Task: estimate the r2SCAN result for TlSrO6I in P312, no. 149.
Answer: electron effective mass 0.44 m_0

Q: What does r2SCAN give for ordered Al0.5Ga0.5NbO4 in Cm, no. 8 (uniaxially strained by -0.5% along [001]) (remark: doubtful)?
A: The electron effective mass is 1.48 m_0.

Q: What does HSE06 give for GaB4As3PSb in P1, no. 1 (remark: doubtful)?
A: The electron effective mass is 0.29 m_0.

Task: estimate the LDA result for C3H5Br5NNb in Pna21, no. 33 (remark: doubtful).
Answer: electron effective mass 3.15 m_0

Q: What does MN15-L give for PbMg2S3 in P-3m1, no. 164?
A: The electron effective mass is 0.45 m_0.

Task: estimate the PBEsol result for GeHfO4 in Amm2, no. 38.
Answer: electron effective mass 0.70 m_0

Task: estimate the GLLB-SC result for In2S3 in R-3c (-0.75% uniaxial strain along [0001]).
Answer: electron effective mass 0.11 m_0

Task: estimate the PBEsol result for scheelite-type yttrium vanadate (-2.4% (100) biaxial strain) (remark: doubtful).
Answer: electron effective mass 1.92 m_0

Q: What does r2SCAN+D3(BJ) give for lutetium sesquisulfide in R-3m, no. 166 (+2% (0001) biaxial strain)?
A: The electron effective mass is 0.61 m_0.

Task: estimate the PBEsol result for Cd2Zn4S5Se in P3m1.
Answer: electron effective mass 0.13 m_0

Task: estimate the TASK result for PbSr2S3 in Immm, no. 71.
Answer: electron effective mass 0.27 m_0

Q: What does PBEsol give for Na3Sr3Sb2Bi in P-62m, no. 189?
A: The electron effective mass is 0.09 m_0.